We ran ωB97X-V on gaseous Ni(CH3N(CH3)CHCH(CH3)O)(dmap) (dmap: 1-dimethylamino-2-propoxide) (remark: spin-contaminated) and found that its dipole moment μ is 1.57 D. We ran r2SCAN on r2SCAN+rVV10 geometries on one CO molecule in SiO$_{2}$ (amorphous) (at one cell's lowest site, centred 3.34 Å from the nearest atom of the undisturbed glass, closest contact C to O 3.23 Å) (remark: not checked against measurements; a learned potential made the glass) and found that its dissolution energy (referenced to the free gas, negative if favorable) is -0.12 eV. We ran r2SCAN+rVV10 on a free-standing (112) slab of tetragonal (P42/nmc) ZrO$_{2}$ with 8 cation layers (indexed on a 3.6 × 3.6 × 5.2 Å cell, with 3 × (O added as a peroxide) on each face per 37 Å² cell) (remark: not checked against measurements) and found that its interlayer spacing between cation layers 1 and 2 (numbered from the surface, averaged over both faces) is 1.766 Å, its interlayer spacing between cation layers 2 and 3 (numbered from the surface, averaged over both faces) is 1.823 Å, its interlayer spacing between cation layers 3 and 4 (numbered from the surface, averaged over both faces) is 1.877 Å and its interlayer spacing between cation layers 4 and 5 (numbered from the surface, averaged over both faces) is 1.755 Å. We ran r2SCAN+rVV10 on a surface O atom (bonded to Ir, and to C and Al of the adsorbate; 0.9 Å above the adsorbate-free surface's top heavy atom) beside reacted AlHMe2 (split into CH3Al (on Ir and O), H (on Ir) and CH3 (on O)) on Ir(111), with a quarter layer of O in fcc hollows (2×2) (coverage 0.98 per nm²) (remark: other products may be lower) and found that its length of the O–Ir bond is 2.15 Å, its O–C bond length to the adsorbate is 1.42 Å and its O–Al bond length to the adsorbate is 1.80 Å. When the reaction GeH2(g) → GeH2* (addition to dangling bonds; the Ge atom bridges the two sites) at the two atoms of one dimer (bare Si and bare Si) on otherwise Cl-covered Si(001)-2×1 (2.36 nm² cell) is calculated with HSE06-D3(BJ)//r2SCAN+rVV10 (remark: its k-points omit Γ, so the gap may be too wide), the calculated HOMO–LUMO gap of the thin slab before reaction (including surface states) is 1.56 eV, the top of the slab's occupied states referenced to vacuum before the step is -6.32 eV, the E$_{LUMO}$ − E$_{vac}$ of the slab before reaction is -4.76 eV and the calculated thin-slab band gap including surface states with the products adsorbed is 2.13 eV. When triethylaluminium adsorbed on a full inhibitor layer of (dimethylamino)trimethylsilane (bound by SiMe3(NMe2) → SiC5H14N* + ½ H2; 1.9 per nm²), less one molecule per cell, on clean Ru(0001) surface (1.57 nm² cell) is calculated with rev-vdW-DF2//r2SCAN+rVV10 (remark: not checked against measurements), the adsorption energy of the intact molecule, negative when bound is -2.03 eV. When the dissociation of adsorbed SiH$_{3}$Cl into adsorbed SiH$_{2}$Cl and H on the Co/Si-terminated CoSi$_{2}$(110) surface is calculated with r2SCAN+rVV10//rev-vdW-DF2 (remark: not checked against measurements), the ΔE$_{rxn}$ (species adsorbed separately) is -1.23 eV. When an isolated pair of neutral Sn and Lu atoms (lowest electronic state found, relative to the separate atoms) is calculated with scalar-relativistic Hartree-Fock (remark: not checked against measurements), the potential energy of interaction with the atoms 0.4 Å apart is 7911.2 eV, the potential energy of interaction with the atoms 0.45 Å apart is 5440.9 eV, the potential energy of interaction with the atoms 0.5 Å apart is 3842.5 eV, the potential energy of interaction with the atoms 0.6 Å apart is 2074.1 eV, the potential energy of interaction with the atoms 0.7 Å apart is 1187.8 eV and the potential energy of interaction with the atoms 0.8 Å apart is 699.0 eV.